Computed values

Compound	Symmetry	System	Method	Remark	Result	experiment
orthorhombic cesium manganese selenide Cs3Mn2Se4	Cmcm, no. 63	-	DFT-HSE06	-	calculated direct band gap 1.39 eV	-
monoclinic Ag2HgSiSe4	Pc, no. 7	-	DFT-HSE06	-	calculated direct band gap 1.40 eV; calculated Eg^SOC 1.34 eV	-
orthorhombic barium thorium aluminum phosphide BaThAlP3	Pnma, no. 62	-	DFT-r2SCAN	-	density ρ 5.46 g/cm^3; formation energy with respect to competing phases 17 meV/atom; E_coh 4.93 eV/atom	-
rhombohedral gold hafnium zirconium nitride Au2Hf3Zr4N6	R-3m, no. 166	-	DFT-r2SCAN	-	magnetic moment 0.00 μB/atom	-
ilmenite CdTiO3	R-3, no. 148	-	r2SCAN+U	-	density ρ 5.84 g/cm^3; formation energy with respect to competing phases -26 meV/atom	density 5.8 g/cm³ (ilmenite)
rhombohedral calcium molybdenum oxide Ca3MoO6	R-3c, no. 167	element: Li	r2SCAN+U	-	mean lithium binding energy at interstitial sites 2.14 eV; V_avg for Li intercalation 2.14 V; ΔV/V0 on Li insertion -0.2 %; incorporated Li content x (atoms/f.u.) 0.5; energy above the convex hull of competing phases when fully loaded with lithium 37 meV/atom	-
triclinic lithium indium nitride Li6InN3	P-1, no. 2	-	r2SCANh	-	calculated band gap 1.86 eV	-
orthorhombic hafnium titanium tin oxide HfTi3Sn8O16	C222, no. 21	-	DFT-r2SCAN	-	magnetic moment 0.00 μB/atom	-
monoclinic cesium scandium hafnium nitride CsSc2Hf2N5	C2/m, no. 12	nonmagnetic calculation	r2SCAN+rVV10	-	density ρ 6.68 g/cm^3; E_coh 6.48 eV/atom	-
cubic La3SbTe3	P213, no. 198	-	G0W0 with spin-orbit coupling	-	calculated band gap 1.15 eV	-
monoclinic Zn8Ge3SiO16	P2, no. 3	-	DFT-r2SCAN	-	modulus of elasticity in shear 81 GPa; modulus of elasticity 212 GPa	-
Li8Sr3Ca3CuP3N12	P21	-	DFT-HSE06	-	calculated Eg^SOC 3.29 eV; density ρ 3.42 g/cm^3; formation energy with respect to competing phases 25 meV/atom	-
orthorhombic Cd7Zn2(OH)Se2S6Cl	Cmc21, no. 36	-	HSE06+D3	-	calculated direct band gap 1.97 eV; calculated Eg^SOC 1.91 eV; density ρ 4.88 g/cm^3; formation energy with respect to competing phases 42 meV/atom	-
monoclinic Y11W12SbO48	Cm, no. 8	-	DFT-HSE06	the magnetic order is undecided	magnetic moment 0.03 μB/atom	-
(130) orthorhombic lanthanum actinium sulfide La2AcS4 surface	Cmcm, no. 63	-	DFT-PBEsol	-	specific surface energy 0.64 J m-2	-
tetragonal potassium tin oxide K2Sn2O3	P42/nnm, no. 134	-	r2SCAN+rVV10	-	modulus of elasticity in shear 23 GPa; modulus of elasticity 56 GPa	-
rhombohedral Ca3La2Co6 intermetallic	R-3m, no. 166	-	a learned potential, on a structure that the potential relaxed and DFT didn't	-	MLIP-relaxed volume (no DFT relaxation) 23.59 Å^3/atom; E_f (MLIP energy and geometry, not DFT-relaxed) 0.023 eV/atom; MLIP energy above competing phases (MLIP-relaxed structure, no DFT relaxation) 54 meV/atom	-
monoclinic palladium zirconium oxide PdZrO4	P2/c, no. 13	-	DFT-r2SCAN	-	magnetic moment 0.00 μB/atom	-
tetragonal CuBO2	I-42d, no. 122	-	r2SCAN+U	-	bulk modulus B 223 GPa	-
Ti3BeGe4Sb2	P4/nmm	-	DFT-r2SCAN	-	formation energy -0.31 eV/atom	-
orthorhombic TiMnCo intermetallic	Imma, no. 74	(031) face	DFT-r2SCAN	-	specific surface energy 2.42 J m-2	-
rhombohedral gold aluminum oxide Au4AlO2	R-3m, no. 166	-	DFT-r2SCAN	-	modulus of elasticity in shear 41 GPa; modulus of elasticity 114 GPa	-
(010) orthorhombic rubidium potassium lanthanum sulfide RbKLa2S4 surface	Pnma, no. 62	-	r2SCAN+rVV10	-	E_vac − E_VBM 2.62 eV	-
monoclinic calcium bismuth sulfide Ca6Bi2S9	C2/c, no. 15	-	DD-RSH-CAM with spin-orbit coupling	-	calculated band gap 1.53 eV	-